At the PBEsol level, Sc3Rh (space group Pnma) shows an elastic Debye temperature of 278.2 K. According to MACE-MPA-0 (machine-learned potential), In5GaSb6 (space group C2) has an elastic Debye temperature of 189.2 K. At the r2SCAN level, LaY5C3Se3 (space group Cm) shows an elastic Debye temperature of 405.4 K. At the r2SCAN level, RuCoAl2 (space group Cmmm) shows an elastic Debye temperature of 600.4 K. At the MACE-MPA-0 (machine-learned potential) level, Pd3PtP2Te6 (space group P-3m1) shows an elastic Debye temperature of 175.8 K. At the PBEsol level, NbNiSi (space group Pnma) shows an elastic Debye temperature of 525.1 K. At the MACE-MPA-0 (machine-learned potential) level, Al3Ga2P5 (space group Imm2) shows an elastic Debye temperature of 457.3 K. According to MACE-MPA-0 (machine-learned potential), Ba2SiSe3S2 (space group Cm) has an elastic Debye temperature of 157.2 K.